- Al₂GaAs₃ (space group No. 31): PET-OMAD-S (machine-learned potential) cell volume per atom 22.9 A^3/atom